DFT results

DFT-PBEsol gives ordered TlSi0.25Ge0.75P (Cm) a lowest optical phonon at the zone centre (negative if imaginary) of 29.98 cm⁻¹. DFT-PBEsol predicts that AgF2H (P6_3/mmc) (+1.5% shear strain between [1-100] and [0001]) has a lowest optical phonon at the zone centre (negative if imaginary) of 24.19 cm⁻¹, a mean electronic relative permittivity of 2.482 and a long-wavelength refractive index (mean over directions) of 1.575. PET-OMAD-S (machine-learned potential) gives Al2S3 (Imm2) a lowest optical phonon at the zone centre (negative if imaginary) of 56.63 cm⁻¹. PET-OMat-S (machine-learned potential) gives Ca2NiPt3 (R-3m) a lowest optical phonon at the zone centre (negative if imaginary) of 78.18 cm⁻¹. DFT-r2SCAN gives Ti4PAsBi2 (P2/m) a lowest optical phonon at the zone centre (negative if imaginary) of 65.23 cm⁻¹. PBEsol+D3(BJ) predicts that fluorite-type SrCl2 (Fm-3m) (-2.4% uniaxial strain along [110]) has a lowest optical phonon at the zone centre (negative if imaginary) of 147.9 cm⁻¹. DFT-PBEsol predicts that stannite-type Ag2ZnSnS4 (-0.5% biaxial strain in the (110) plane) has a lowest optical phonon at the zone centre (negative if imaginary) of 43.20 cm⁻¹. DFT-PBEsol predicts that La2CuAl3 (Cm) has a lowest optical phonon at the zone centre (negative if imaginary) of 72.69 cm⁻¹. DFT-r2SCAN gives Sc4Sb3S (Cmmm) (on the lattice of Sc4As3S) a lowest optical phonon at the zone centre (negative if imaginary) of 85.56 cm⁻¹. HSE06+D3 gives Hf2S3Se (Pm) (-1.5% biaxial strain in the (100) plane) a lowest optical phonon at the zone centre (negative if imaginary) of 59.60 cm⁻¹. DFT (LDA) gives Cd2Si (Fm-3m) a lowest optical phonon at the zone centre (negative if imaginary) of 105.7 cm⁻¹. MACE-MPA-0 (machine-learned potential) gives ordered MgSe0.5Te0.5 (P4/mmm) a lowest optical phonon at the zone centre (negative if imaginary) of -31.58 cm⁻¹. PBE0 predicts that xenotime-type GdAsO4 (+3.38% shear strain between [110] and [001]) has a lowest optical phonon at the zone centre (negative if imaginary) of 98.93 cm⁻¹. DFT-PBEsol predicts that ordered Ga1.5Al0.5NAs (Cm) has a lowest optical phonon at the zone centre (negative if imaginary) of 56.56 cm⁻¹. DFT-PBEsol gives ZnIn2Se4 (P-42m) (+2% biaxial strain in the (001) plane, other dimensions held) a lowest optical phonon at the zone centre (negative if imaginary) of 55.06 cm⁻¹. MACE-MPA-0 (machine-learned potential) gives Ca2HfNbN4 (P2/m) a lowest optical phonon at the zone centre (negative if imaginary) of -68.41 cm⁻¹. DFT-PBEsol predicts that AgLaY (Cmcm) has a lowest optical phonon at the zone centre (negative if imaginary) of 48.80 cm⁻¹, an electron-phonon coupling constant λ of 0.557 and an electrons' mean free path at 300 K of 2.885 nm. DFT-r2SCAN gives CuNbO3 (C2/m) (-1% biaxial strain in the (001) plane) a lowest optical phonon at the zone centre (negative if imaginary) of 38.79 cm⁻¹. DFT-PBEsol predicts that Ba2HgO2Br2 (C2/m) has a lowest optical phonon at the zone centre (negative if imaginary) of 61.28 cm⁻¹, a mean electronic relative permittivity of 4.028 and a long-wavelength refractive index (mean over directions) of 2.007. DFT-r2SCAN gives ordered BaFeRhAs1.5P0.5 (C2) a lowest optical phonon at the zone centre (negative if imaginary) of 75.22 cm⁻¹. HISS gives MgAgZn2 (P4/mmm) a lowest optical phonon at the zone centre (negative if imaginary) of 99.31 cm⁻¹. PET-MAD-S 1.6 (machine-learned potential) predicts that TiVCSi (Pmm2) has a lowest optical phonon at the zone centre (negative if imaginary) of 118.5 cm⁻¹. DFT-PBEsol predicts that CuHg2AlSe4 (I-42m) has a lowest optical phonon at the zone centre (negative if imaginary) of 34.61 cm⁻¹, a mean lattice thermal conductivity at 300 K of 1.468 W/(m K), a lattice thermal conductivity across the c axis at 300 K of 1.683 W/(m K), a lattice thermal conductivity along the c axis at 300 K of 1.039 W/(m K) and a mean lattice thermal conductivity at 300 K with a single isotope of each element of 1.476 W/(m K). PET-OMat-S (machine-learned potential) gives TiPtAl2 (Fm-3m) a lowest optical phonon at the zone centre (negative if imaginary) of 128.9 cm⁻¹.